crystal & case & theory & remark & result \\
\hline
clean Co(0001) & Ga atom (in C2H6Ga; bonded to 2 C, and to 3 Co of the surface) of the adsorbed product of the step GaMe3 → GaMe2* + Me*, adsorption density 1.19 nm⁻² & r²SCAN ΔSCF on r²SCAN+rVV10 geometries & not checked against measurements; the product may have lower forms & core-level Ga 2p3/2 binding-energy shift (relative to Ga bonded to 3 C in gaseous GaMe3, after adding the adsorbate-free surface's work function) -1.98 eV; initial-state part of the Ga 2p3/2 shift (relative to Ga bonded to 3 C in gaseous GaMe3, after adding the adsorbate-free surface's work function) 1.15 eV; final-state (screening) part of the Ga 2p3/2 shift (relative to Ga bonded to 3 C in gaseous GaMe3, after adding the adsorbate-free surface's work function) -3.13 eV \\
amorphous InGaO_x (In/Ga = 1/2) & O atom (bonded to 1 In and 2 Ga; 3.75 Å from the defect) at interstitial H (charge -1; as H on metal; nearest metals Ga at 1.7 Å, Ga at 1.9 Å, In at 3.3 Å, Ga at 3.4 Å and Ga at 3.4 Å) & HSE06 on r²SCAN geometries & such values missed their lab check; a learned potential made the glass; usually not the lowest form at this charge & quadrupole coupling C_Q of ¹⁷O 4.77 MHz \\